Simulation summary

At the r²SCAN+D3(BJ) level, rhombohedral HgGaSbTe(11-20) surface (R3m) (6.6 Å film) shows an E$_{surf}$ of 0.44 J/m^2.

According to r²SCAN+rVV10, tetragonal W$_{4}$Cr$_{5}$(100) surface (I4/mmm) (8.9 Å film) has an E$_{surf}$ of 4.12 J/m^2.

According to LDA, tetragonal La$_{2}$ScZn(110) surface (P4mm) (5.0 Å film) (remark: doubtful: it includes the strain energy of another functional's geometry) has an E$_{surf}$ of 0.99 J/m^2.

At the PBEsol level, trigonal ScPbIO$_{6}$(11-20) surface (P312) (5.4 Å film) shows an E$_{surf}$ of 0.99 J/m^2.

At the LDA level, trigonal Li$_{2}$ZrF$_{6}$(10-11) surface (6.3 Å film) (remark: doubtful: it includes the strain energy of another functional's geometry) shows an E$_{surf}$ of 0.59 J/m^2.

According to vdW-DF3-opt2, the (100) surface of AgGa2AsSe2 (I-4m2) (4.0 Å film) (remark: doubtful: it includes the strain energy of another functional's geometry) has an E$_{surf}$ of 0.46 J/m^2.

At the HSE06 level, trigonal Zn$_{2}$Al$_{3}$(0001) surface (P-3m1) (11.5 Å film) (remark: doubtful: it includes the strain energy of another functional's geometry) shows an E$_{surf}$ of 0.73 J/m^2.

At the HSE06 level, tetragonal BaPtGe$_{3}$(100) surface (I4mm) (6.8 Å film) (remark: doubtful: it includes the strain energy of another functional's geometry) shows an E$_{surf}$ of 0.79 J/m^2.

According to HSE06, cubic ScAgZn$_{2}$(110) surface (Fm-3m) (18.0 Å film) (remark: doubtful: it includes the strain energy of another functional's geometry) has an E$_{surf}$ of 1.19 J/m^2.

According to HSE06, the (001) surface of NbAu2 (I4/mmm) (18.1 Å film) (remark: doubtful: it includes the strain energy of another functional's geometry) has an E$_{surf}$ of 1.10 J/m^2.

According to r²SCAN, hexagonal RbZnP(11-20) surface (P-6m2) (8.1 Å film) has an E$_{surf}$ of 0.46 J/m^2.

At the EAM (force field) level, the (100) surface of Ag7Cu2 (C2/m) (4.3 Å film) shows an E$_{surf}$ of 1.05 J/m^2.

At the PBEsol level, tetragonal LaYBi(100) surface (P4/nmm) (9.2 Å film) shows an E$_{surf}$ of 1.00 J/m^2.

According to PET-OMat-S (machine-learned potential), the (110) surface of RuPtNi3Al5 (P4mm) (4.2 Å film) has an E$_{surf}$ of 1.61 J/m^2.

According to MACE-MPA-0 (machine-learned potential), the (11-20) surface of Al2B3P4As (R3m) (5.2 Å film) has an E$_{surf}$ of 0.60 J/m^2.

At the PET-OMAD-S (machine-learned potential) level, rhombohedral K$_{4}$PdAs$_{2}$(0001) surface (R-3m) (9.2 Å film) shows an E$_{surf}$ of 0.17 J/m^2.

According to AM05, rhombohedral Cd$_{4}$ZnSe$_{2}$Te$_{3}$(11-20) surface (R3m) (8.8 Å film) (remark: doubtful: it includes the strain energy of another functional's geometry) has an E$_{surf}$ of 0.24 J/m^2.

At the r²SCAN+rVV10 level, tetragonal Pd$_{2}$AuCu$_{3}$(110) surface (P4/mmm) (4.3 Å film) shows an E$_{surf}$ of 1.75 J/m^2.

At the HSE06 level, the (110) surface of Al2AsBi (I-42d) (4.3 Å film) shows an E$_{surf}$ of 0.47 J/m^2.

At the r²SCAN level, rhombohedral CoCu(10-11) surface (R-3m) (4.3 Å film) shows an E$_{surf}$ of 2.15 J/m^2.

According to PBEsol, orthorhombic Ag$_{2}$Te$_{3}$(001) surface (Immm) (14.9 Å film) has an E$_{surf}$ of 0.23 J/m^2.

At the vdW-DF2 level, tetragonal Ag$_{2}$Cu$_{5}$(001) surface (I4/mmm) (11.9 Å film) (remark: doubtful: it includes the strain energy of another functional's geometry) shows an E$_{surf}$ of 0.53 J/m^2.

At the r²SCAN level, monoclinic Y$_{4}$CoAg(100) surface (C2/c) (8.1 Å film) (remark: doubtful: it includes the strain energy of another functional's geometry) shows an E$_{surf}$ of 1.09 J/m^2.

According to HSE06, the (010) surface of RhPd5 (Cmmm) (5.8 Å film) (remark: doubtful: it includes the strain energy of another functional's geometry) has an E$_{surf}$ of 1.44 J/m^2.